crystal, symmetry, case, theory, remark, result
"SiO₂(101) (α-cristobalite, 4.9 single silanols/nm²)", -, "band of the O-H stretch of hydrogen-bonded OH bonded to Hf (mixed with the O-H stretch of weakly hydrogen-bonded OH bonded to Si; one mode per cell) at the reacting site after the step O-HfBr3* + H2O → O-HfBr2(OH)* + HBr (earlier: HfBr4 binds at O-H and loses Br as HBr), 1.6 nm² per periodic cell", rev-vdW-DF2, such values missed their lab check in r2SCAN+rVV10; the product may have lower forms, harmonic vibrational frequency 3489 cm⁻¹
rutile titania, P4₂/mnm, "Al substitutional on Ti, spin magnetic moments of 1 and 0 μB in charge states 0 and -1, respectively", DFT-HSE06, depends on the cell's size; from an extrapolated curve; such values missed their lab check, "Franck–Condon relaxation energy in charge state 0 after a vertical transition from charge state -1 1.24 eV; Huang–Rhys factor in charge state 0, starting from the geometry of charge state -1 40"
"BaTiO₃ perovskite, Ba site shared with 1 La and 1 K per 8 formula units", -, "most favorable arrangement found, cell and ions relaxed, space group Cm (No. 8), referred to pseudo-cubic axes a ≤ b ≤ c", r²SCAN+rVV10, not checked against measurements; includes local shifts around the defects, site-averaged Ti polar displacement δa 0.088 Å; b component of the average Ti polar displacement 0.088 Å; average polar displacement of Ti along c 0.101 Å
clean (10-10)-oriented GaN surface, -, "Si atom (bonded to 3 H and N) of intact adsorbed SiH3(NiPr2), surface coverage 1.01 nm⁻²", r²SCAN on r²SCAN+rVV10 geometries, "at best metastable, as a reacted form is lower", "Bader charge on Si in the ground state 2.71 e; final-state partial charge on Si from Bader analysis, including the charge of the core hole 1.91 e; Bader electrons gained by the adsorbate upon core-hole creation (overestimates the charge transfer) 0.22"
amorphous ternary oxide containing gallium and zinc in a mole ratio of 1 to 2, -, "O atom (neighbours Ga at 1.87 Å (which has 4 O), Ga at 1.89 Å (4 O), Zn at 2.08 Å (4 O), Zn at 2.10 Å (4 O)), pristine, quenched model 7", LAK ΔSCF on r²SCAN geometries, not checked against measurements; a learned potential made the glass, core-electron binding energy shift ΔCEBE of O 1s from the O mean in the defect-free film 0.91 eV
hydroxylated monoclinic ZrO₂(001) slab carrying 7.5 bridging OH groups per square nanometer, -, "band of the O-H stretch of hydrogen-bonded OH bonded to two Zr (3 modes per cell) at the reacting site before the step O-H* + SiMe3(NMe2) → O-SiMe3* + HNMe2, 1.1 nm² per periodic cell", DFT-PBEsol, -, mean internuclear distance r of the bonds taking part in the stretch 0.994 Å
clean (001) face of HfO₂ in the monoclinic phase, -, "surface Hf atom (bonded to 6 O; 0.8 Å below the adsorbate-free surface's top heavy atom) beside intact adsorbed RuCp2, surface coverage 0.95 nm⁻²", r²SCAN ΔSCF on r²SCAN+rVV10 geometries, "its lab check passed, but had no case like this; the surface is metastable, as it has a lower form; its calibration, in a metal, may not carry over; a bond of the surface opens; less sure for a transition metal in a compound", BE(Hf 4f7/2) relative to E_vac of the surface prior to adsorption (single-line experimental calibration) 21.86 eV
clean Co(0001), -, "ordered monolayer of the alcohol C18H38O (R-OH → RO* + ½ H2, R = octadecyl), 3.81 molecules per square nanometre, with 1 in the computational cell", r²SCAN+rVV10 on rev-vdW-DF2 geometries, this kind of calculation missed its lab check; such changes were mostly too negative, work function shift ΔΦ on coating -1.89 eV
amorphous Ga-Zn oxide (Ga:Zn = 2:1), -, "O atom (bonded to 1 Ga and 3 Zn; 3.72 Å from the defect) at interstitial H (charge -1; as H on metal; nearest metals Ga at 1.6 Å, Zn at 1.8 Å, Ga at 3.0 Å, Ga at 3.1 Å and Ga at 3.2 Å)", HSE06 on r²SCAN geometries, "such values missed their lab check; a learned potential made the glass; usually not the lowest form at this charge; includes a lasting rearrangement of the glass; the sign means little, as η is near 1", ¹⁷O NMR quadrupolar coupling parameter C_Q -3.32 MHz
amorphous In-Ga-Zn oxide (In:Ga:Zn = 3:2:1), -, "O atom (bonded to 3 In and 1 Ga; 3.09 Å from the defect) (the lower in shift of 2 such) at interstitial H (charge +1; as a hydroxyl; nearest metals Ga at 2.4 Å, In at 2.6 Å, Ga at 2.7 Å, Ga at 3.1 Å and Ga at 3.2 Å)", DFT-r2SCAN, "not checked against measurements; a learned potential made the glass; includes a lasting rearrangement of the glass; without the cell's charged background, about 0.2 eV higher per unit of positive charge; with the core hole its sign may differ", "O 1s BE shift (initial state only) vs. mean O BE of the defect-free film 0.07 eV; ΔEB(O 1s, initial state) with respect to the same site in the defect-free cell 0.14 eV"
aqueous-phase Sc–N bond scission by HF + H₃O⁺ in the ScN model cluster Sc(OH)F(H₂O)-NHSc(OH)₂(H₂O), -, "3 additional explicit water molecules, 1 M preassociated etchant, incoming ligand binds to the metal first", PBE0-D3(BJ)/SMD//B3LYP-D4, "this method missed its lab check; the metal has fewer neighbors than in many solids, so may react far more easily than its film; the metal may hold too few waters; ωB97M-V's barriers on metals are below measured ones; forms with a further bridge, which can be much lower, were left out", largest free energy barrier at 25 °C measured from the reactants or any preceding minimum 46.9 kJ mol⁻¹; log10 of the reaction rate per bond in 1/s from the Eyring equation at 25 °C with the preassociated etchant complex at 1 M 4.6
silicon, -, "complex of an interstitial F atom and substitutional Te, charge 0, spin 1/2, about C3v symmetry, nucleus: Si with 1 F at 1.72 Å, 3 Si at 2.36 Å and 1 Te at 2.90 Å, 4.5 Å from the atom with the most spin", DFT-HSE06, the cell is far too small for this state; sensitive to the k-mesh, Voronoi atomic spin population ρ 0.005 electrons; s contribution to the site's PAW-sphere spin magnetisation 0.003 electrons
S_ad on the (100) face of W, -, "most favorable site, 1.2 S atoms nm⁻²", rev-vdW-DF2, this method missed its lab check on pure metals, binding energy of S on the surface with respect to gaseous H₂S − H₂ (negative when exothermic) -3.19 eV
tetragonal (P42/nmc) Hf0.5Zr0.5O2 with Sc on 6.25% of the cation sites and H on 3.12% of the anion sites, -, "stress-free, one quasi-random Hf15Zr15Sc2O62H2 cell", r²SCAN+rVV10, not checked against measurements, ⟨ε∞⟩ 4.95
unmodified WO₃(001) in the monoclinic phase, -, "ordered monolayer of the phosphonic acid C6H6F9O3P (R-PO(OH)2 → RPO3H* + H*, R = 1H,1H,2H,2H-perfluorohexyl, H* on a surface anion), 3.69 molecules per square nanometre, with 2 in the computational cell", rev-vdW-DF2, "this kind of calculation missed its lab check; such changes were mostly too negative; protons moved, so the layer isn't quite the equation's product", coating-induced work function change Δφ from the vacuum level shift under flat-band conditions -0.31 eV
gaseous P(NHMe)3, -, name: tris(methylamino)phosphine, binary-encounter-Bethe (BEB) theory on G0W0 levels//ωB97X-D3(BJ), this method missed its lab check, total electron-impact ionization cross section at the peak 21.1 Å²
product complex in the Ta(CH₃O)₄(SiH₃) + CH₃OH silylation channel of the gas-phase Ta(CH₃O)₅ + SiH₄ reaction, -, 2S+1 = 1, ωB97X-D3(BJ), -, d(H–O) for the bond formed by the reaction 0.97 Å; MBO(H–O) for the bond formed during the reaction 0.91
elementary step *EtCp + *O → *cyclo[C(CH₂CH₂)CHCHCHCH] + *OH over Ir(100), -, -, harmonic transition-state theory on optB88-vdW//rev-vdW-DF2, the same calculation in rev-vdW-DF2 missed its lab check on barriers, "base-10 logarithm of the per-site forward rate constant in s⁻¹ at 200 °C and unit coverages 2.5; base-10 logarithm of the per-site forward rate constant in s⁻¹ at 300 °C and unit coverages 4.1; base-10 logarithm of the per-site forward rate constant in s⁻¹ at 400 °C and unit coverages 5.2; log10 of the reverse rate constant in s⁻¹ at 300 °C, per site at unit coverages 1.4"
Ru(cyclo[CCHCHCHCHCH]) adsorbed on Ru/Si-terminated CsCl-type RuSi(110) precovered with 14.4 Si per nm², -, slab cell with a surface area of 0.97 nm², rev-vdW-DF2, the surface itself rearranges, shortest adsorbate-to-substrate Ru–Si bond distance 2.32 Å; nearest-neighbor distance from adsorbate Ru to surface Ru 2.93 Å; shortest adsorbate-to-substrate C–Si bond distance 1.90 Å; d_max(Ru-C) within the adsorbate 2.52 Å; longest C–C bond in the adsorbed species 1.43 Å
regular Si-O bond near the interface of orthorhombic Hf₀.₅Zr₀.₅O₂(100) on amorphous SiO₂, -, "0.6 Å into the amorphous SiO2 from interface 1, total charge 0, reaction: among the atoms of Si-O + NH3, a step that breaks Hf-O, Hf-O and N-H and forms Hf-O and O-H", DFT-r2SCAN, one path at one site in one model; not checked against measurements, "initial-state energy, EIS, with the lone neutral site and NH₃ in the gas phase as the energy zero -1.56 eV; FS energy referenced to the separated reactants, neutral site and gas-phase NH₃ 0.92 eV"
"aqueous hydrolysis of the Si-O bond of Si(OH)₂-O in the ring Si(OH)₂O(SiH₂O)₂ (a cluster model of strained SiO₂), assisted by NH₃", -, "3 added explicit waters, c(etchant) = 1 mol/L, along the associative path", ωB97M-V/C-PCM//B3LYP-D4, this method missed its lab check, largest free energy barrier at 25 °C measured from the reactants or any preceding minimum 56.4 kJ mol⁻¹; log10(k_Eyring/s⁻¹) per bond at 25 °C with 1 mol/L etchant 2.9
"aniline adsorbed on GaAs(100)-(2×2), ending in As dimers with one H each", -, "intact molecule, surface coverage 0.78 nm^-2", ωB97M-V//r²SCAN+rVV10, not checked against measurements, adsorption energy E_ads (negative = exothermic) -0.64 eV
system of one Br atom and an unsupported 1H-MoS₂ monolayer with one vacant S site in its upper face, -, permeation TS, rev-vdW-DF2 on r²SCAN+rVV10 geometries, bonds of the sheet break open, net spin magnetisation 1 μB
fluorinated bixbyite In₂O₃(111) with 3.4 F/nm², -, "reaction In(CH3COO)* + 2 F* → In vacancy + InF2(CH3COO)(g) at a top In atom (originally bonded to 3 O and 3 F), 1.78 nm² slab cell", ωB97M-V//r²SCAN+rVV10, not checked against measurements; a state may be metastable, energy cost of releasing the etch product from the surface into the gas phase 6.25 eV